An ordered monolayer of the phosphonic acid C4H11O3P (R-PO(OH)2 → RPO3* + H2, R = butyl) on bare Mo(110) (4.09 molecules per nm², 2 per cell) was studied in optB88-vdW on rev-vdW-DF2 geometries (remark: not checked against measurements; noisy by about 0.05 eV), where its WF of the uncoated surface equals 4.85 eV.
Within optB88-vdW on rev-vdW-DF2 geometries, an ordered monolayer of the thiol C8H18S (R-SH → RS* + ½ H2, R = octyl) on bare Cu(100) surface (grafting density 5.26 molecules/nm², 2 per simulation cell) (remark: not checked against measurements; noisy by about 0.05 eV) is found to have a WF of the uncoated surface of 4.84 eV.
Within optB88-vdW on rev-vdW-DF2 geometries, an ordered monolayer of the carboxylic acid C12H24O3 (R-COOH → RCOO* + ½ H2, R = 11-hydroxyundecyl) on bare W(110) surface (grafting density 3.54 molecules/nm², 1 per simulation cell) (remark: not checked against measurements; noisy by about 0.05 eV) is found to have a WF of the uncoated surface of 5.06 eV.
Within optB88-vdW on rev-vdW-DF2 geometries, an ordered monolayer of the thiol C12H26S (R-SH → RS* + ½ H2, R = dodecyl) on bare Ag(111) surface (grafting density 4.63 molecules/nm², 1 per simulation cell) (remark: not checked against measurements; noisy by about 0.05 eV) is found to have a WF of the uncoated surface of 4.80 eV.
An ordered monolayer of the thiol C4H10S (R-SH → RS* + ½ H2, R = butyl) on bare Au(111) surface (grafting density 5.49 molecules/nm², 2 per simulation cell) was studied in BEEF-vdW on rev-vdW-DF2 geometries (remark: not checked against measurements; without the herringbone reconstruction), where its WF of the uncoated surface equals 5.37 eV.
An ordered monolayer of the phosphonic acid C4H11O3P (R-PO(OH)2 → RPO3H* + ½ H2, R = butyl) on bare Ta(110) surface (grafting density 5.21 molecules/nm², 2 per simulation cell) was studied in optB88-vdW on rev-vdW-DF2 geometries (remark: not checked against measurements; noisy by about 0.05 eV), where its WF of the uncoated surface equals 4.99 eV.
An ordered monolayer of the phosphonic acid C8H19O3P (R-PO(OH)2 → RPO3* + H2, R = octyl) on adsorbate-free TiN(100) (grafting density 3.74 molecules/nm², 1 per simulation cell) was studied in optB88-vdW on rev-vdW-DF2 geometries (remark: not checked against measurements; noisy by about 0.05 eV), where its WF of the uncoated surface equals 3.20 eV.
Within optB88-vdW on rev-vdW-DF2 geometries, an ordered monolayer of the alkyne C8H6 (R-C≡CH → RCC* + ½ H2, R = phenyl) on bare Ru(0001) surface (grafting density 3.97 molecules/nm², 2 per simulation cell) (remark: not checked against measurements; noisy by about 0.05 eV) is found to have a WF of the uncoated surface of 5.32 eV.
An ordered monolayer of the thiol C11H24OS (R-SH → RS* + ½ H2, R = 11-hydroxyundecyl) on bare Co(0001) surface (grafting density 4.76 molecules/nm², 1 per simulation cell) was studied in optB88-vdW on rev-vdW-DF2 geometries (remark: not checked against measurements; noisy by about 0.05 eV), where its WF of the uncoated surface equals 5.24 eV.